DFT results

DFT (r2SCAN) gives a neutral Ge vacancy in α-cristobalite GeO2 (P41212) (24-atom cell) a net μ_spin per cell of 4 μB and a maximum spin magnetic moment on a single atom of 0.854 μB.

DFT (PBEsol) predicts that substitutional selenium on the nitrogen site (site 1 of 4) in monoclinic Hf3N2O3 (No. 8) (1/8 substitution) has a net μ_spin per cell of 1 μB and a maximum spin magnetic moment on a single atom of 0.119 μB.

MVS predicts that substitutional beryllium on the silicon site (site 2 of 2) in orthorhombic SiO2 (No. 19) (x_Be = 6.25%) has a net μ_spin per cell of 2.001 μB and a maximum spin magnetic moment on a single atom of 0.390 μB.

DFT (LDA) gives Bi substituting for Te (site 3 of 7) in W3MoSeTe7 (P3m1) (1 in 21) (remark: doubtful) a net μ_spin per cell of 0.114 μB and a maximum spin magnetic moment on a single atom of 0.017 μB.